interstitial oxygen at the (011) twin boundary in C54 TiSi₂ (1.13 nm² of boundary area per solute atom, cell axes in order of increasing length a, b, c) was studied in r2SCAN (remark: not checked against measurements), where its segregation energy at the most stable site, relative to an interstitial site in bulk TiSi₂ (negative = favourable) equals -0.79 eV.